PBE+U run on monoclinic MgNi2V2O8 (P21/c, No. 14) finished: ΔHf = -2.15 eV atom⁻¹
PBEsol run on monoclinic YSc2In3N6 (C2, No. 5) finished: ΔHf = -0.90 eV atom⁻¹
SevenNet-l3i5 (machine-learned potential) run on trigonal AlBNP (P3m1, No. 156) (remark: doubtful: it includes the strain energy of another functional's geometry) finished: ΔHf = -0.12 eV atom⁻¹
r2SCAN run on WSe3 (C2/m) (remark: doubtful: it includes the strain energy of another functional's geometry) finished: ΔHf = -0.09 eV atom⁻¹
LDA run on Rb3As5O9 (P31m) (remark: doubtful: it includes the strain energy of another functional's geometry) finished: ΔHf = -1.49 eV atom⁻¹
TPSS run on ReWS3Se (P3m1) (remark: doubtful: it includes the strain energy of another functional's geometry) finished: ΔHf = -0.46 eV atom⁻¹
PET-OMat-S (machine-learned potential) run on trigonal AlNb2AsS4 (P-3m1, No. 164) finished: ΔHf = -0.72 eV atom⁻¹
PBE run on Li2TiWO6 (R3) finished: ΔHf = -2.49 eV atom⁻¹
PBEsol run on trigonal CV2 (P-3m1, No. 164) finished: ΔHf = -0.53 eV atom⁻¹ [expt.: CV2 (phase not stated): formation enthalpy -147.28 kJ/mol (298 K)]
rev-vdW-DF2 run on PtSnReS6 (P3m1) finished: ΔHf = -0.39 eV atom⁻¹
RPBE run on rhombohedral Au4Ag (R-3m, No. 166) finished: ΔHf = -0.02 eV atom⁻¹
PBEsol run on monoclinic Rh3Co2Al5 (C2/m, No. 12) (remark: doubtful: it includes the strain energy of another functional's geometry) finished: ΔHf = -0.86 eV atom⁻¹
r2SCAN run on LaAl2 (P6/mmm) finished: ΔHf = -0.50 eV atom⁻¹ [expt.: LaAl2 (Fd-3m): formation enthalpy -36 kcal/mol (298 K)]
PBE+U run on EuPdGa3 (Cmcm) finished: ΔHf = -0.63 eV atom⁻¹
r2SCAN run on P2Te2S, nanosheet (remark: doubtful: it includes the strain energy of another functional's geometry) finished: ΔHf = 0.19 eV atom⁻¹
MACE-MPA-0 (machine-learned potential) run on Mn4SeTe3 (P4mm) (remark: doubtful: it includes the strain energy of another functional's geometry) finished: ΔHf = -0.16 eV atom⁻¹